freestanding (-111)-oriented monoclinic HfO2 (P21/c) thin film with a thickness of 6 cation layers, bare, doped with 1 Al for Hf and 1 interstitial H per 44 Å² cell, dopants in the outermost cation layer by r²SCAN on r²SCAN+rVV10 geometries (remark: not checked against measurements) -> solution energy (corundum and H2O consumed, monoclinic HfO2 formed) -0.186 eV per Al, E_vac offset change vs. undoped film (dopant-side face − far face) -0.29 eV